First-principles data

| formula | case | method | remark | thermochemical onset at 0 K [eV] |
|---|---|---|---|---|
| ion-pair production in the gas phase (e + Co(CO)<sub>2</sub>(NO)(N<sub>2</sub>) → Co(CO)<sub>2</sub>(N<sub>2</sub>)⁺ + NO⁻ + e) | - | B2GP-PLYP-D3(BJ)//ωB97X-D3(BJ) | not checked against measurements | 8.34 |
| dissociative (e,2e) ionization of gas-phase Rh(NH<sub>2</sub>)<sub>2</sub> to NH<sub>2</sub>⁺ and neutral Rh(NH<sub>2</sub>) | - | PBE0-D3(BJ)//ωB97X-D3(BJ) | not checked against measurements | 13.92 |
| gas-phase dissociative ionization e⁻ + AlCl3(PMe3) → AlCl2(PMe3)⁺ + Cl + 2 e⁻ | - | ωB97M-V//ωB97X-D3(BJ) | not checked against measurements | 10.92 |
| gas-phase dissociative ionization e⁻ + MeN=CH2 → CH3NCH⁺ + H + 2 e⁻ | parent molecule: N-methylmethanimine | PBE0-D3(BJ)//ωB97X-D3(BJ) | - | 10.38 |
| gas-phase dissociative ionization e⁻ + AlH2(OSiMe3) → AlH2⁺ + OSiMe3 + 2 e⁻ | - | CCSD(T)//ωB97X-D3(BJ) | not checked against measurements | 12.99 |
| gas-phase dissociative ionization e⁻ + MoO2Cl(OMe) → MoOCl(OMe) + O⁺ + 2 e⁻ | - | CCSD(T)//ωB97X-D3(BJ) | not checked against measurements; a large triples correction | 19.93 |
| the gas-phase ion-pair formation e⁻ + RuMeF → RuF⁺ + CH3⁻ + e⁻ | - | r2SCAN-D4//ωB97X-D3(BJ) | not checked against measurements | 10.84 |
| reaction MoO(OH)<sub>2</sub>(g) + e⁻ → Mo(OH)<sub>2</sub>⁺(g) + O(g) + 2e⁻ | - | PBE0-D3(BJ)//ωB97X-D3(BJ) | not checked against measurements; a ground state's spin is unsure | 13.60 |